non-crystalline In–Ga–Zn oxide with [In]:[Ga]:[Zn] = 10:1:1, In atom (bonded to 5 O; 3.65 Å from the defect) at an O vacancy with one H 2.6 Å away (charge -1; as H on metal; the missing O was bonded to 3 In; the metals nearest to the vacant site are In at 1.9 Å, In at 2.2 Å, In at 2.3 Å, In at 2.9 Å and Zn at 3.2 Å); r²SCAN (remark: such values missed their lab check, which had only other elements; a learned potential made the glass; it may ionize in a larger cell; metals trap two of the electrons, and in HSE06 such forms are almost never as stable as charge +1); ¹¹⁵In NMR quadrupolar coupling parameter C_Q: -144 MHz; electric field gradient asymmetry parameter: 0.51
amorphous In-Ga oxide (In:Ga = 2:1), In atom (bonded to 5 O at 2.05 to 2.41 Å), defect-free, quenched sample 3; r2SCAN with semicore states (remark: such values missed their lab check, which had only other elements; a learned potential made the glass); ¹¹⁵In NMR quadrupolar coupling parameter C_Q: -371 MHz
non-crystalline In–Ga–Zn oxide with [In]:[Ga]:[Zn] = 3:1:1, In atom (bonded to 4 O; to 5 O without the defect; 3.07 Å from the defect) at an O vacancy (charge +2; the missing O was bonded to 4 In; nearest metals In at 2.2 Å, In at 2.5 Å, In at 2.6 Å, In at 2.7 Å and In at 3.1 Å); r²SCAN (remark: such values missed their lab check, which had only other elements; a learned potential made the glass); ¹¹⁵In NMR quadrupolar coupling parameter C_Q: -89 MHz; electric field gradient asymmetry parameter: 0.76
indium zinc oxide (amorphous, 2 In per 1 Zn), In atom (bonded to 5 O at 2.08 to 2.29 Å), pristine, quenched model 7; LAK on r2SCAN geometries (remark: such values missed their lab check, which had only other elements; a learned potential made the glass); ¹¹⁵In NMR quadrupolar coupling parameter C_Q: -136 MHz
glassy In2O3, In atom (bonded to 5 O; 3.16 Å from the defect) at interstitial H (charge +1; as a hydroxyl; nearest metals In at 2.6 Å, In at 2.7 Å, In at 2.7 Å, In at 2.9 Å and In at 2.9 Å); LAK on r2SCAN geometries (remark: such values missed their lab check, which had only other elements; a learned potential made the glass); ¹¹⁵In NMR quadrupolar coupling parameter C_Q: 270 MHz
indium zinc oxide (amorphous, 5 In per 1 Zn), In atom (bonded to 6 O at 2.13 to 2.28 Å) (the lower in coupling of 2 such), pristine, quenched model 5; LAK on r2SCAN geometries (remark: such values missed their lab check, which had only other elements; a learned potential made the glass); ¹¹⁵In NMR quadrupolar coupling parameter C_Q: 50 MHz
amorphous In-Ga-Zn oxide (In:Ga:Zn = 3:2:1), In atom (bonded to 6 O at 2.14 to 2.34 Å), defect-free, quenched sample 6; LAK on r2SCAN geometries (remark: such values missed their lab check, which had only other elements; a learned potential made the glass); ¹¹⁵In NMR quadrupolar coupling parameter C_Q: 141 MHz